Computed values

We ran PET-OMAD-S (machine-learned potential) on monoclinic Au$_4$AgIn (No. 12) (+1.6% strain along the [001] axis, no transverse cell relaxation) and found that its E$_{strain}$ is 2.100 meV atom⁻¹ and its stress along the uniaxial loading direction (positive for tension) is 2.338 GPa. We ran DFT (PBEsol) on monoclinic Cd$_2$Hg$_2$ZnSe$_5$ (No. 8) (under biaxial strain of +0.75% in the (001) plane) and found that its E$_{strain}$ is 0.572 meV atom⁻¹ and its mean in-plane normal stress in the tension-positive convention is 0.449 GPa. We ran vdW-DF3-opt1 on wolframite-type indium orthotantalate (+1% biaxial strain in (001), no Poisson relaxation) and found that its E$_{strain}$ is 2.478 meV atom⁻¹ and its mean in-plane normal stress in the tension-positive convention is 3.883 GPa. We ran PET-OMAD-S (machine-learned potential) on trigonal CMo$_2$ (No. 164) (under biaxial strain of -0.75% in the (10$\bar{1}$0) plane) and found that its E$_{strain}$ is 2.065 meV atom⁻¹ and its mean in-plane normal stress in the tension-positive convention is -3.563 GPa. When MgZnO2 (P4/mmm) (+3% uniaxial strain along [110]) is calculated with BEEF-vdW, the E$_{strain}$ is 3.823 meV atom⁻¹ and the stress along the uniaxial loading direction (positive for tension) is 4.069 GPa. We ran DFT (PBEsol) on rhombohedral Pb$_6$CdSTe$_6$ (No. 160) (under biaxial strain of -0.75% in the (0001) plane) and found that its E$_{strain}$ is 0.714 meV atom⁻¹ and its mean in-plane normal stress in the tension-positive convention is -0.491 GPa. We ran DFT (r2SCAN) on orthorhombic Li$_2$CdGeSe$_2$Te$_2$ (No. 42) (under biaxial strain of +1% in the (010) plane) and found that its E$_{strain}$ is 1.042 meV atom⁻¹ and its mean in-plane normal stress in the tension-positive convention is 0.597 GPa. When orthorhombic distrontium stannate (No. 64) (under biaxial strain of -1% in the (100) plane) is calculated with mBEEF, the E$_{strain}$ is 2.196 meV atom⁻¹ and the mean in-plane normal stress in the tension-positive convention is -2.424 GPa. We ran DFT (PBEsol) on orthorhombic CdZn$_2$S$_2$Se (No. 21) (under biaxial strain of +1.5% in the (001) plane) and found that its E$_{strain}$ is 2.916 meV atom⁻¹ and its mean in-plane normal stress in the tension-positive convention is 1.556 GPa. When trigonal In$_2$Ga$_2$As$_3$Sb (No. 156) (uniaxial [1$\bar{1}$00] strain of +0.8%) is calculated with r2SCAN+D3(BJ)+SOC, the E$_{strain}$ is 0.447 meV atom⁻¹ and the stress along the uniaxial loading direction (positive for tension) is 0.662 GPa. When tetragonal Na$_2$LiTaS$_4$ (No. 111) (+2% strain along the [100] axis, no transverse cell relaxation) is calculated with DFT (LDA), the E$_{strain}$ is 0.837 meV atom⁻¹ and the stress along the uniaxial loading direction (positive for tension) is 0.533 GPa. We ran mBEEF on CsInBr2 (R-3m) (+1.5% biaxial strain in the (0001) plane) and found that its E$_{strain}$ is 0.892 meV atom⁻¹ and its mean in-plane normal stress in the tension-positive convention is 0.253 GPa.